Calculated properties

## EuGd2Te4 in Pnma
r2SCAN results
remark: the magnetic order is undecided
net spin moment: 0.00 μ_B/atom

## orthorhombic CsTbZnO3 in Cmcm, #63
HSE06 results
remark: 4f levels left out
calculated minimum direct energy gap: 4.61 eV